| Formula | Symmetry | Case | Functional | Remark | Result | lab value |
|---|---|---|---|---|---|---|
| Fe3Pt6MnNi2 | C2/m | - | HSE12s | not the ground state | computed band gap 0.00 eV | - |
| Ba₂CuPtSb₂ | P6̄m2, No. 187 | - | r²SCAN | - | lattice constant a 4.570 Å; lattice constant c 9.839 Å | - |
| O₅SnW | C2, No. 5 | In on the Sn site, substitution level 1/4 | r²SCAN | - | lattice constant a 12.84 Å; lattice constant b 4.858 Å; lattice constant c 5.565 Å; mean distance from the doped site to its 6 nearest neighbours 2.147 Å; change in volume per atom 1.349 % | - |
| CSc₂ | P3̄m1, No. 164 | W on the Sc site, substitution level 1/18 | r²SCAN | - | substitution energy 1.23 eV | - |
| CrFrN₂ | Fd3̄m, No. 227 | - | optB88-vdW | - | density of states within about 0.4 eV of the Fermi level 0.427 states/eV per atom | - |
| TbHg | Pm-3m | (110) surface, 10.4 Å film | GGA-PBEsol | - | surface energy 0.89 J/m2 | - |
| BaBiCaCuO₅ | P4mm, No. 99 | neutral Ca vacancy, periodic cell with 36 atoms | GGA-PBEsol | - | density of states within about 0.4 eV of the Fermi level 0.227 states/eV per atom | - |
| AuCaGa₂Pd | - | film with its surfaces parallel to the (100) planes, ca. 8 Å thick, in the ordered crystal's own setting | HSEsol | - | computed band gap 0.00 eV | - |
| Lu₂O₅Zr(001) surface | Cmcm, No. 63 | d_slab = 10.7 Å | HISS+SOC | - | computed smallest direct gap 5.224 eV | - |
| perovskite O₃RbU | - | - | LDA+U+SOC | - | computed band gap 2.12 eV | - |
| SiAsS | - | neutral As-on-S antisite in a sheet, 36-atom cell | r²SCAN | - | net spin moment of the cell 1 μB; largest spin moment on one atom 0.362 μB | - |
| Al₄InP₅(100) surface | I4̄, No. 82 | d_slab = 4.4 Å | AM05 | - | ionization potential 5.46 eV | - |
| L12 FePd₃ | Pm3̄m, No. 221 | - | HSE | - | computed band gap 0.00 eV | band gap = 0 eV (a metal, no gap) |
| C₃Ta₂Ti | P3̄m1, No. 164 | neutral Ti vacancy, periodic cell with 48 atoms | PBEsol+DMFT | - | largest lasting moment of a d shell in the paramagnet 0.055 μB; largest instantaneous moment of a d shell 1.490 μB | - |
| F₆Fr₂NaTl | Fm3̄m, No. 225 | O on the F site, x_O = 4.17% | r²SCAN | - | net spin moment of the cell 1 μB; largest spin moment on one atom 0.912 μB | - |
| Ge₂Mo₅V | P4̄m2, No. 115 | neutral vanadium vacancy, 32-atom supercell, referenced to the pure elements | HSE | doubtful: it includes the strain energy of another functional's geometry | formation energy 2.97 eV | - |